Simulation summary

HfWC2 in P63/mmc, #194 was studied in r²SCAN, where its magnetization M equals 0.00 μ_B/atom. Within r²SCAN, Hf3ZnO in Cmcm, #63 is found to have a magnetization M of 0.00 μ_B/atom. Ir3Sn7 in Im-3m was studied in LDA, where its magnetization M equals 0.00 μ_B/atom. Within r²SCAN, Pd4AgHg3 in P4/mmm, #123 is found to have a magnetization M of 0.00 μ_B/atom. Within r²SCAN, Ca3Al2Te2O12 in P1, #1 is found to have a magnetization M of 0.00 μ_B/atom. Within HSE, LiSb3O8 in P21/c, #14 is found to have a magnetization M of 0.00 μ_B/atom. Hf8GeSi7 in Pm was studied in r²SCAN, where its magnetization M equals 0.00 μ_B/atom. Within r2SCAN+rVV10, C2SF6 in P21/m, #11 is found to have a magnetization M of 0.00 μ_B/atom. Within HSE, RbTi2O4F in Pna21, #33 is found to have a magnetization M of 0.00 μ_B/atom. Ta3Co4Zn in R-3m, #166 was studied in r²SCAN, where its magnetization M equals 0.62 μ_B/atom. TaNb3N5 in Cm, #8 was studied in GGA-PBEsol, where its magnetization M equals 0.00 μ_B/atom. TiNb3WOsB4 in Pm, #6 was studied in r²SCAN, where its magnetization M equals 0.00 μ_B/atom. Na3BO4 in P21/c, #14 was studied in HSE, where its magnetization M equals 0.00 μ_B/atom. Ni12Rh2O15 in C2/m was studied in r2SCAN+U, where its magnetization M equals 0.00 μ_B/atom. LuRu2Si2 in I4/mmm, #139 was studied in r²SCAN, where its magnetization M equals 0.00 μ_B/atom. LiScU2O4Cl8 in C2, #5 was studied in r2SCAN+rVV10, where its magnetization M equals 0.00 μ_B/atom. Within HSEsol, Na2Li2Sr2CaSi2N6 in Cm is found to have a magnetization M of 0.00 μ_B/atom. Within r2SCAN+rVV10, orthorhombic BaCl2 is found to have a magnetization M of 0.00 μ_B/atom. Ti4In2C3 in P-3m1, #164 was studied in r²SCAN, where its magnetization M equals 0.00 μ_B/atom. Pd2CuAg in R-3m was studied in r2SCAN+rVV10, where its magnetization M equals 0.00 μ_B/atom. BaCrO3 in Pnma, #62 was studied in r²SCAN (remark: the magnetic order is undecided), where its magnetization M equals 0.40 μ_B/atom. Cs3BiS4 in Pnma, #62 was studied in GGA-PBEsol, where its magnetization M equals 0.00 μ_B/atom. Within r²SCAN, Y4NiAu3Pb4 in P-43m, #215 is found to have a magnetization M of 0.00 μ_B/atom. Within r2SCAN+D4, SbTeSe in P-1, #2 is found to have a magnetization M of 0.00 μ_B/atom. SrGa2(SeO3)4 in P-1 was studied in r²SCAN, where its magnetization M equals 0.00 μ_B/atom. Y7AlGeSi7O28 in P1, #1 was studied in PBE0, where its magnetization M equals 0.00 μ_B/atom. Within r²SCAN, IrOs2O6 in Pbcn, #60 is found to have a magnetization M of 0.00 μ_B/atom. LuNi2Al3 in P6/mmm, #191 was studied in r²SCAN, where its magnetization M equals 0.00 μ_B/atom. HfNi4Cu in F-43m, #216 was studied in r²SCAN, where its magnetization M equals 0.00 μ_B/atom. LiGeB6 in Cmce, #64 was studied in r²SCAN, where its magnetization M equals 0.00 μ_B/atom. Ta2WMo2O14 in C2/m, #12 was studied in r2SCAN+rVV10, where its magnetization M equals 0.00 μ_B/atom. PdAl2Se3 in Cc, #9 was studied in r²SCAN, where its magnetization M equals 0.00 μ_B/atom.